{"compound": "defect associate of a vacant Ga site and O replacing N at the 180° (10-10) domain boundary in wurtzite-type GaN", "system": "the zigzag inversion boundary IDB*, charge -2, defect at (0.333, 0.667, 0) and (-0.333, 0.333, 0) of the non-polar parent's cell, one defect per 99 Å² of wall", "method": "LDA on r2SCAN+rVV10 geometries", "remark": "not checked against measurements; uncorrected for its images' field, which can attract the wall", "defect–domain-wall binding energy (positive = attractive) [eV]": 0.688, "absolute domain-to-domain energy difference of the defect [eV]": 0.000}